Calculations on In2CS [P-4m2] with AM05 (remark: doubtful) yield an average electron effective mass of 0.06 m₀.